r²SCAN+rVV10 predicts that Cd3SeS2 [Fdd2] has an electron occupation of the 4d subshell per cadmium atom of 10, a band center ε_4d − E_VBM of occupied Cd states of -7.68 eV, an electron occupation of the 4p subshell per selenium atom of 5.2, a band center ε_4p − E_VBM of occupied Se states of -1.79 eV, an electron occupation of the 3p subshell per sulfur atom of 5.2 and a band center ε_3p − E_VBM of occupied S states of -2.17 eV.
HSE06 predicts that La2MnVO6 [P21/c] has a computed band gap E_g of 1.71 eV.